Benchmark for RuAsTe (P21/c)

Density. Calculations give 8.432 g/cm³ with r2SCAN meta-GGA, 8.52 g/cm³ with r2SCAN+rVV10, 8.54 g/cm³ with r2SCANh and 8.63 g/cm³ with HSE06 hybrid DFT. In the lab it is 8.58 g/cm³ (arsenopyrite type, 298 K, X-ray density).